Computed values

HfS2 (Fd-3m), holes by HSE06 + SOC => highest power factor over relaxation time (with a coefficient of at least 100 microvolt per K, 300 K) 7.4 ×10¹⁰ W/(m K² s)
rhombohedral Sb1 Sc1 Se3 (#160), evaluated at temperature T = 600 K by r2SCAN+rVV10 => frequency below which heat is carried (50%) 37 cm-1, frequency below which heat is carried (90%) 96 cm-1
chalcopyrite MgSiP2 (#122) by r2SCAN (remark: signs depend on the cell's orientation) => electrons' part of the Pockels coefficient (r63) -2.71 pm/V, electrons' part of the Pockels coefficient (r41) -2.61 pm/V
tetragonal Ba2 O6 Sc2 Sr1 (#139), evaluated at temperature T = 300 K by r2SCAN => median free path (heat carriers) 13 nm, median speed (heat carriers) 2.8 km/s, median lifetime (heat carriers) 6.0 ps